PtRu2Sc3 in P4/mmm, no. 123
functional: MACE-MPA-0 (machine-learned potential)
shear modulus (Hill average): 66.82 GPa
Young's modulus (Hill average): 174.2 GPa
elastic constant C11: 260.9 GPa
elastic constant C12: 90.07 GPa
elastic constant C13: 90.33 GPa
elastic constant C33: 266.6 GPa

Au8Ni3 in C2/m, no. 12
functional: SevenNet-0 (machine-learned potential)
shear modulus (Hill average): 12.19 GPa
Young's modulus (Hill average): 35.52 GPa
Poisson's ratio (Hill average): 0.457
longitudinal speed of sound in a polycrystal: 3.094 km/s
transverse speed of sound in a polycrystal: 0.868 km/s
elastic Debye temperature: 116.1 K

PtCoIr2Si2 in P3m1, no. 156
functional: PET-OMat-S (machine-learned potential)
shear modulus (Hill average): 46.32 GPa
Young's modulus (Hill average): 129.8 GPa
elastic constant C11: 322.4 GPa
elastic constant C12: 254.8 GPa
elastic constant C13: 166.0 GPa
elastic constant C33: 238.3 GPa

RuTiBa2O6 in P4/mmm, no. 123
functional: MACE-MPA-0 (machine-learned potential)
shear modulus (Hill average): 79.53 GPa
Young's modulus (Hill average): 205.1 GPa
elastic constant C11: 249.4 GPa
elastic constant C12: 121.3 GPa
elastic constant C13: 120.0 GPa
elastic constant C33: 242.0 GPa

PtPbO3 in Cmcm, no. 63, on the lattice of BaPtO3
functional: DFT (PBEsol)
shear modulus (Hill average): 37.68 GPa
Young's modulus (Hill average): 98.75 GPa
Poisson's ratio (Hill average): 0.310
longitudinal speed of sound in a polycrystal: 3.511 km/s
transverse speed of sound in a polycrystal: 1.841 km/s
elastic Debye temperature: 257.8 K

ZrFeCoGa in F-43m
functional: PET-OMat-S (machine-learned potential)
shear modulus (Hill average): 91.25 GPa
Young's modulus (Hill average): 230.2 GPa
elastic constant C11: 284.1 GPa
elastic constant C12: 98.99 GPa
elastic constant C44: 90.38 GPa
Poisson's ratio (Hill average): 0.261

SnGe7 in P-4m2, no. 115
functional: PET-OMat-S (machine-learned potential)
shear modulus (Hill average): 35.22 GPa
Young's modulus (Hill average): 85.99 GPa
elastic constant C11: 103.3 GPa
elastic constant C12: 15.63 GPa
elastic constant C13: 35.00 GPa
elastic constant C33: 84.14 GPa

Ba2SrPbTe4 in P2/m
functional: PET-OMat-S (machine-learned potential)
shear modulus (Hill average): 17.33 GPa
Young's modulus (Hill average): 43.83 GPa
Poisson's ratio (Hill average): 0.264
longitudinal speed of sound in a polycrystal: 3.131 km/s
transverse speed of sound in a polycrystal: 1.772 km/s
elastic Debye temperature: 170.7 K

GaRuF6 in R-3, no. 148
functional: DFT (PBEsol)
shear modulus (Hill average): 35.90 GPa
Young's modulus (Hill average): 84.32 GPa
elastic constant C11: 78.91 GPa
elastic constant C12: -1.24 GPa
elastic constant C13: 40.69 GPa
elastic constant C33: 109.6 GPa

Ru2Ni4CoGe4 in P3m1, no. 156
functional: PET-OMat-S (machine-learned potential)
shear modulus (Hill average): 40.11 GPa
Young's modulus (Hill average): 111.9 GPa
elastic constant C11: 255.7 GPa
elastic constant C12: 172.0 GPa
elastic constant C13: 125.7 GPa
elastic constant C33: 241.0 GPa

AlIn3Sb2As2 in P3m1, no. 156
functional: r2SCAN meta-GGA
shear modulus (Hill average): 26.19 GPa
Young's modulus (Hill average): 67.31 GPa
elastic constant C11: 89.40 GPa
elastic constant C12: 38.13 GPa
elastic constant C13: 26.70 GPa
elastic constant C33: 108.8 GPa

CrHf5N6 in C2/m, no. 12
functional: SevenNet-0 (machine-learned potential)
remark: not the ground state
shear modulus (Hill average): 61.73 GPa
Young's modulus (Hill average): 169.3 GPa
Poisson's ratio (Hill average): 0.371
longitudinal speed of sound in a polycrystal: 4.897 km/s
transverse speed of sound in a polycrystal: 2.218 km/s
elastic Debye temperature: 331.4 K

Cu4Ag3Pt in Pmm2, no. 25
functional: EAM (force field)
shear modulus (Hill average): 35.22 GPa
Young's modulus (Hill average): 96.40 GPa
Poisson's ratio (Hill average): 0.369
longitudinal speed of sound in a polycrystal: 3.890 km/s
transverse speed of sound in a polycrystal: 1.774 km/s
elastic Debye temperature: 245.1 K

Ti2Ir in I4/mcm
functional: PET-OMAD-S (machine-learned potential)
shear modulus (Hill average): 16.34 GPa
Young's modulus (Hill average): 47.21 GPa
elastic constant C11: 165.8 GPa
elastic constant C12: 162.0 GPa
elastic constant C13: 96.67 GPa
elastic constant C33: 236.1 GPa

InCo2MnN in P4/mmm, no. 123
functional: MACE-MPA-0 (machine-learned potential)
shear modulus (Hill average): 84.48 GPa
Young's modulus (Hill average): 218.2 GPa
elastic constant C11: 296.4 GPa
elastic constant C12: 139.5 GPa
elastic constant C13: 102.2 GPa
elastic constant C33: 292.6 GPa

In4AlAsSb4 in R3m
functional: PET-OMat-S (machine-learned potential)
shear modulus (Hill average): 19.34 GPa
Young's modulus (Hill average): 49.95 GPa
elastic constant C11: 68.35 GPa
elastic constant C12: 29.01 GPa
elastic constant C13: 20.52 GPa
elastic constant C33: 82.12 GPa

CuCaSr4 in P4/mmm, no. 123
functional: HSE06 hybrid DFT
shear modulus (Hill average): 4.18 GPa
Young's modulus (Hill average): 11.44 GPa
elastic constant C11: 31.80 GPa
elastic constant C12: 2.22 GPa
elastic constant C13: 11.42 GPa
elastic constant C33: 18.07 GPa

KLiZnS2 in I-4m2
functional: DFT (PBEsol)
shear modulus (Hill average): 18.20 GPa
Young's modulus (Hill average): 46.21 GPa
elastic constant C11: 85.56 GPa
elastic constant C12: 9.85 GPa
elastic constant C13: 15.24 GPa

NiPt in P2_13, no. 198
functional: EAM (force field)
remark: doubtful: the cell is unstable against strain in DFT
shear modulus (Hill average): 12.92 GPa
Young's modulus (Hill average): 38.01 GPa
elastic constant C11: 232.7 GPa
elastic constant C12: 216.4 GPa
elastic constant C44: 17.58 GPa
Poisson's ratio (Hill average): 0.471

Ga5Al3N5As3 in Pm
functional: PET-OMat-S (machine-learned potential)
shear modulus (Hill average): 38.96 GPa
Young's modulus (Hill average): 100.7 GPa
Poisson's ratio (Hill average): 0.292
longitudinal speed of sound in a polycrystal: 5.278 km/s
transverse speed of sound in a polycrystal: 2.861 km/s
elastic Debye temperature: 378.8 K

Zn7CdS5Se3 in P3m1, no. 156
functional: SevenNet-0 (machine-learned potential)
shear modulus (Hill average): 24.56 GPa
Young's modulus (Hill average): 65.20 GPa
elastic constant C11: 97.08 GPa
elastic constant C12: 49.42 GPa
elastic constant C13: 40.57 GPa
elastic constant C33: 111.3 GPa

Co3In2 in P-3m1
functional: PET-OMat-S (machine-learned potential)
shear modulus (Hill average): 23.86 GPa
Young's modulus (Hill average): 66.41 GPa
elastic constant C11: 146.0 GPa
elastic constant C12: 116.0 GPa
elastic constant C13: 72.08 GPa
elastic constant C33: 126.0 GPa

Hg4MgSe2Te3 in R3m, no. 160
functional: MACE-MPA-0 (machine-learned potential)
shear modulus (Hill average): 13.94 GPa
Young's modulus (Hill average): 37.17 GPa
elastic constant C11: 62.19 GPa
elastic constant C12: 29.36 GPa
elastic constant C13: 22.05 GPa
elastic constant C33: 62.51 GPa

MoWNb2 in Fm-3m, no. 225
functional: SevenNet-l3i5 (machine-learned potential)
shear modulus (Hill average): 41.38 GPa
Young's modulus (Hill average): 117.0 GPa
elastic constant C11: 293.5 GPa
elastic constant C12: 194.6 GPa
elastic constant C44: 36.73 GPa
Poisson's ratio (Hill average): 0.414